LDA run on SnTaNbO6 in Cm, (010) surface, 7.7 Å film finished: electron affinity χ = 4.00 eV
HSEsol run on NaNiO2 in P21/c, monoclinic, (010) face, slab thickness = 13.5 Å (remark: doubtful: this k-mesh is coarse for a metal) finished: electron affinity χ = 3.06 eV
r²SCAN+D3(BJ) run on InGa2Te2Se in Cm, monoclinic, nanosheet, 1-layer slab finished: electron affinity χ = 3.57 eV
r2SCAN run on Ba2HfS2Se2 in I4/mmm, tetragonal, (100) face, slab thickness = 7.4 Å finished: electron affinity χ = 3.15 eV
PBEsol run on CdCN2 in I-42d, tetragonal, (110) face, slab thickness = 10.3 Å finished: electron affinity χ = 3.79 eV
HSE06 run on Cs2ZnSnTe4 in I-42m, tetragonal, (100) face, slab thickness = 4.5 Å finished: electron affinity χ = 3.26 eV
r²SCAN+rVV10 run on Hf2Ti2SnS10, point defect Te(S) (next to 1 Sn and 2 Ti) in a sheet, 1/30 substitution finished: electron affinity χ = 5.65 eV
PBEsol run on SrYAuSe3 in P21/m, (010) surface, 6.1 Å film finished: electron affinity χ = 3.53 eV
HSE06 run on GeSiC in I41md, tetragonal, (110) face, slab thickness = 7.1 Å finished: electron affinity χ = 4.64 eV
rSCAN run on Cu2MoSe4, point defect W(Mo) in a sheet, 1/4 substitution finished: electron affinity χ = 4.37 eV
HSE06 run on InAl3BAs5 in R3m, rhombohedral, (11-20) face, slab thickness = 7.9 Å finished: electron affinity χ = 3.95 eV
HSE12s run on PbTi2O5 in Pmmn, orthorhombic, (100) face, slab thickness = 7.4 Å finished: electron affinity χ = 2.25 eV